A Ga substitutional on Hg in HgTi₃ intermetallic (Pm-3m, No. 221) (1/8 substitution) was studied in PET-OMat-S (machine-learned potential), where its substitution energy equals -1.15 eV.
Within HSE06@PBE, a 2D slab of ordered GeS₀.₅Se₀.₅ is found to have an electron affinity of 2.99 eV.
Cs4Tl3InI8 (P-3m1) was studied in PET-OMAD-S (machine-learned potential), where its bulk modulus equals 12 GPa.
Within PBE, a (100) slab of HfIrSi₂ (hafnium iridium silicide) (Pmn2₁, No. 31) (thickness t = 6.1 Å) is found to have a mean distance to the nearest neighbour of 2.512 Å, a distance between the film's outermost nuclei of 4.399 Å and a shortest distance between two atoms of 2.356 Å.